Calculated properties

orthorhombic SrAg [Pnma], r2SCAN structure, axes b < c < a
functional: r2SCAN + SOC
Sharvin conductance per unit area through the (111) plane: 0.342 ×10¹⁵ S/m²

Mn-substituted Σ5 (310)[001] STGB (Ni site) of CsCl-type NiAl, 1.29 solute atoms per nm²
functional: PBEsol + Landauer transport
remark: the same calculation in r2SCAN missed its lab check on pure metals' clean boundaries; what a magnetic solute adds depends strongly on the functional; may not be converged
segregation-induced change in GB specific resistance: 0.175 fΩ m²
RA: 0.731 fΩ m²
mean reflection coefficient for electrons: 42.4 %
Landauer–Büttiker conductance per unit area: 0.5800 ×10¹⁵ S/m²

KNbO3 (perovskite), (001) film at -3% biaxial strain, space group P4mm, pseudocubic axes a ≤ b
functional: DFT-LDA
remark: the same calculation in r2SCAN+rVV10 missed its lab check; the cell is polar, so this may be a frozen ferroelectric's response; r2SCAN+rVV10 missed a lab check of how strain shifts anatase's soft mode
polar soft-mode frequency ωSM along a: 144 cm⁻¹
soft TO mode frequency for E ∥ b: 144 cm⁻¹
soft phonon frequency for polarization along c: 190 cm⁻¹
soft-mode fraction of the ionic dielectric tensor component ε_ion,aa: 0.86
soft-mode fraction of the ionic dielectric constant along b: 0.86
fraction of the c-axis ionic permittivity due to the soft mode: 0.15

4H-SiC [P63mc], interstitial C next to interstitial N, 4H polytype, charge +1, on the Si site with 4 C at 1.89 to 1.90 Å and the C site with 4 Si at 1.88 to 1.90 Å, atom: N with 1 C at 1.43 Å and 3 Si at 1.82 to 1.89 Å, part of the defect
functional: r2SCAN meta-GGA
ground-state Bader charge of N: -2.02 e

gaseous H2S, name: hydrogen sulfide
functional: binary-encounter-Bethe (BEB) theory on Hartree-Fock orbitals with an ωB97M-V threshold
remark: not checked against measurements
electron-impact ionisation rate coefficient for Maxwellian electrons at kT = 2 eV: 1.3e-16 m³/s
electron-impact ionisation rate coefficient for Maxwellian electrons at kT = 3 eV: 1.1e-15 m³/s
electron-impact ionisation rate coefficient for Maxwellian electrons at kT = 5 eV: 7e-15 m³/s
electron-impact ionisation rate coefficient for Maxwellian electrons at kT = 10 eV: 3.5e-14 m³/s

Br⁺ fragment ion production via e⁻ + BrNO → NO + Br⁺ + 2e⁻ in the gas phase
functional: B2GP-PLYP-D3(BJ)//ωB97X-D3(BJ)
remark: not checked against measurements
thermodynamic threshold energy at 0 K: 12.73 eV

C adatom defect on a suspended 1T-HfS2 monolayer
functional: dielectric-dependent range-separated hybrid r2SCAN
charge state with the lowest formation energy at midgap EF: 0.00 e
maximum stable defect charge q_max: 2 e
minimum stable charge state: 0.00 e

initially bare Si0.5Ge0.5(100), with buckled dimers (p(2×2)), after adsorbing 4.9 HCl per nm², removal of one surface atom as SiCl3(g), 1.23 nm² cell
functional: RPBE//r2SCAN+rVV10
remark: not checked against measurements; a rebuilt layer, which a real surface needn't reach; an upper bound; one random arrangement of the alloy
removal energy at the easiest site found, with any ligands taken from the surface: 2.06 eV

an isolated pair of neutral Cr and Co atoms, lowest electronic state found, relative to the separate atoms
functional: scalar-relativistic MP2
remark: not checked against measurements
interaction energy ΔE_int at 0.6 Å: 550.8 eV
interaction energy ΔE_int at 0.7 Å: 296.4 eV
interaction energy ΔE_int at 0.8 Å: 167.7 eV
interaction energy ΔE_int at 0.9 Å: 96.11 eV
interaction energy ΔE_int at 1 Å: 53.12 eV

the gas-phase reaction Al(CH3CH(CH2)CH3)2(Me-amd) → Al(CH3CH(CH2)CH3)(Me-amd) + CH3CH(CH2)CH3, Me-amd: N,N'-dimethylacetamidinate
functional: RPBE//PBE0-D3(BJ)
remark: not checked against measurements
heat of reaction, ΔH, at 298 K: 268.3 kJ mol⁻¹

B at the Σ9 (114)[1-10] symmetric tilt grain boundary in bcc Mo, one solute atom per 0.84 nm²
functional: RPBE
remark: only its sign in r2SCAN was checked against measurements
Rice-Wang change in work of separation per solute atom, solute at its most stable site on either fracture surface (negative if embrittling): 0.51 eV

H-terminated Si(001)-(2×1), reaction BCl3(g) + H* → BCl2* + HCl(g) (exchange with a surface group; the two bonds swap partners) at a surface Si atom, 2.36 nm² cell
functional: ωB97M-V//r2SCAN+rVV10
remark: not checked against measurements
forward reaction barrier from the adsorbed state: 1.74 eV
relative energy of the transition state (zero = separated reactants): 1.42 eV
activation energy of the reverse reaction starting from the adsorbed products: 1.07 eV
maximum uphill energy along the full pathway through desorption, from any state to any later one: 1.74 eV

the second intermediate in the aqueous cleavage of the Si-O bond of Si(OH)F2-OSiH3 (a cluster model of SiO2) by HF with acetic acid, 3 further explicit waters, etchant at 1 mol/L, its parts already together, associative path; at this point: adduct
functional: B3LYP-D4/C-PCM
distance between the central Si and the leaving O: 1.901 Å

H_i near the SiO2/GaN interface, both polar faces of GaN, 3.4 Å into the amorphous SiO2 from interface 2, the N face, (000-1), of GaN against SiO2, bonded to 1 O at charge +1, bonded to 1 Ga at charge -1, Fermi level at the VBM of GaN, against H2 molecules
functional: r2SCAN meta-GGA
remark: one site in one model; not checked against measurements
E_f (q = +1): -2.30 eV

amorphous In-Ga-Zn-O (In:Ga:Zn = 2:1:1), Ga atom (bonded to 4 O; 2.79 Å from the defect) at interstitial H (charge -1; as a hydroxyl; nearest metals Zn at 2.5 Å, Zn at 2.6 Å, In at 2.6 Å, In at 2.8 Å and Ga at 2.8 Å)
functional: r2SCAN meta-GGA
remark: not checked against measurements; a learned potential made the glass; metals trap two of the electrons, and in HSE06 such forms are almost never as stable as charge +1; includes a lasting rearrangement of the glass; without the cell's charged background, about 0.2 eV higher per unit of positive charge; with the core hole its sign may differ
initial-state Ga 1s core-level shift (CLS) from the mean Ga binding energy in the defect-free film: 0.33 eV
ΔEB(Ga 1s, initial state) with respect to the same site in the defect-free cell: 0.56 eV

an O vacancy near the interface of amorphous Al2O3 on bixbyite In2O3(001), 0.0 Å into the bixbyite In2O3 from interface 1, total charge +2, reaction: H in the O vacancy + H on a nearby anion → the vacancy + H2
functional: HSE06 hybrid DFT
remark: one path at one site in one model; not checked against measurements
activation energy of the forward reaction: 1.36 eV
reverse activation energy: 0.10 eV
energy of the final state relative to the initial state: 1.25 eV

cubic NbN (niobium(III) nitride) [Fm-3m], in tension along [110], other stresses relaxed
functional: RPBE
remark: not checked against measurements; in r2SCAN the structure is unstable, or nearly so, even before it's strained; earlier instabilities weren't tested
ε_eng at peak tensile stress: 6.9 %

RuO(PhEt) adsorbed on Ru(10-15), PhEt: ethylbenzene
functional: rev-vdW-DF2
remark: this method missed its lab check
formation energy ΔEf with respect to solid ruthenium and gaseous CH4, H2O and H2: 4.82 eV

Si32P4O74 supercell representing PSG with Si/P = 8, one N2 molecule
functional: r2SCAN on r2SCAN+rVV10 geometries
remark: not checked against measurements; the glass is a bond-switching model
gas permeation barrier, taken as the maximum insertion energy along the easiest path through the glass with respect to the free gas (median of 5 supercells): 1.07 eV
median diffusion barrier over 5 cells (highest point on the lowest-barrier path through the glass, relative to the lowest-energy site): 1.13 eV

HfO2, tetragonal, S.G. P42/nmc, 12.5% of cation sites occupied by Ti, clamped to the polar phase's (111) plane at 0% biaxial strain, in its own lowest orientation, one quasi-random Hf28Ti4O64 cell
functional: r2SCAN+rVV10
remark: the tetragonal cell is distorted, and is tetragonal only on average
effective coordination number of titanium: 4.7
average bond length of Ti: 1.906 Å
effective coordination number of hafnium: 6.5
average bond length of Hf: 2.124 Å
effective coordination number of oxygen: 3.1
average bond length of O: 2.093 Å

tetragonal (P42/nmc) ZrO2 with La on 12.5% of the cation sites and compensating vacancies on 3.12% of the O sites, with the dopants filling adjacent cation planes in turn, normal to the polar phase's c axis, stress-free, Zr28La4O62 cell
functional: DFT (PBEsol)
remark: the same calculation in r2SCAN+rVV10 missed its lab check; the tetragonal cell is distorted, and is tetragonal only on average
tr(ε^S)/3 (static, relative): 34.6
smallest principal value of εr^S (static): 33.0
intermediate principal clamped static permittivity ε^S: 34.5
greatest principal value of the static relative permittivity tensor at zero strain change: 36.2

Ge–H cleavage of Ge(GeH3)(OH)2-H by OH⁻ (germanium cluster model, aqueous), 3 further explicit waters, etchant at 1 mol/L, an alternative to the lowest path found, associative path
functional: ωB97M-V/C-PCM//B3LYP-D4
remark: this method missed its lab check; ωB97M-V's barriers for Ge and SiGe are far above those from measured etch rates
free energy of activation ΔG_act (25 °C, max. rise from reactants or any prior minimum): 95.7 kJ mol⁻¹

amorphous Al2O3 with 7.2 OH/nm², inhibitor layer of N,N-dimethylaniline (bound by PhNMe2 → PhNMe2*), 1.11 nm² cell
functional: rev-vdW-DF2//r2SCAN+rVV10
remark: r2SCAN+rVV10 missed its lab check on layers' densities and losses; another form might fill its gaps; one patch of a glass that a learned potential made; the slab has a lower form; this layer may not form
saturation density of molecules, until sites are exhausted or further molecules bind over 0.5 eV more weakly than the first: 0.9 molecules per nm²

Sn in place of Al at the 180° domain wall on (11-20) in wurtzite AlN, the armchair inversion boundary, charge +1, one defect per 107 Å² of wall, wall moving held flat
functional: r2SCAN on r2SCAN+rVV10 geometries
remark: not checked against measurements
ΔE‡ for motion of the undefected domain wall, same area of wall: 2.048 eV

formation of the loosely bound complex Ag(C2H4)⁻ and a free Cl atom by DEA to AgCl(C2H4) in the gas phase
functional: r2SCAN-D4//ωB97X-D3(BJ)
remark: not checked against measurements
thermodynamic threshold energy at 0 K: 3.18 eV

gaseous Hf(NEtMe)3, name: tris(ethylmethylamido)hafnium
functional: r2SCAN-D4//ωB97X-D3(BJ)
remark: not checked against measurements
VIE: 5.33 eV
AIE (cation rearranges): 4.82 eV

a-SiO2 (normal density, bond-switching model), one Ar atom, at one cell's bottleneck, in a ring of 8 Si and 8 O atoms, centred 2.03 Å from the nearest atom of the undisturbed glass, closest contact Ar to O 2.62 Å, at the transition state
functional: r2SCAN+rVV10
remark: the glass is a bond-switching model
argon partial charge from Bader analysis: 0.00 e
greatest distance moved by any atom of the glass: 0.60 Å
distortion energy of the glass matrix: 0.66 eV

amorphous In-Ga-Zn oxide (In:Ga:Zn = 1:1:4), Ga atom (bonded to 4 O; 3.87 Å from the defect) at an O vacancy holding one H (charge +1; as H on metal; the missing O was bonded to 1 In and 2 Zn; nearest metals Zn at 1.8 Å, In at 2.0 Å, Zn at 3.0 Å, Zn at 3.1 Å and Ga at 3.1 Å)
functional: LAK on r2SCAN geometries
remark: such values missed their lab check; a learned potential made the glass
nuclear quadrupole coupling constant C_Q of ⁷¹Ga: -14.2 MHz

Mg-substituted m-phase Hf0.5Zr0.5O2 (P21/c) with a Mg cation fraction of 3.12% and a compensating O-vacancy fraction of 1.56%, clamped to the polar phase's (001) plane at 0% biaxial strain, in its own lowest orientation, one quasi-random Zr16Hf15MgO63 cell
functional: r2SCAN meta-GGA
remark: not checked against measurements
theoretical energy band gap (counting any defect levels): 4.33 eV

elementary step AlF* → Al* + F* on the Al-terminated (110) surface of Al3Ta
functional: rev-vdW-DF2
remark: this method missed its lab check
Ea from the adsorbed reactant: 0.05 eV
saddle-point energy with respect to the gaseous reactant: -1.22 eV

gas-phase Br-loss channel NClBr⁻ → NCl⁻ + Br (parent anion made up of loosely bound fragments)
functional: ωB97M-V//ωB97X-D3(BJ)
remark: not checked against measurements
reaction energy for dissociation at 0 K: 2.97 eV

bare rutile TiO2(110), surface O atom (bonded to 2 Ti, and to Hf of the adsorbate; level with the adsorbate-free surface's top heavy atom; one of 2 alike) beside the adsorbed product of the step HfCl4 → HfCl3* + Cl*, coverage 0.87 per nm²
functional: r2SCAN+rVV10
remark: the product may have lower forms
O-Ti bond length (min): 1.94 Å
longest O–Ti bond: 2.05 Å
length of the O-Hf bond to the adsorbed species: 2.03 Å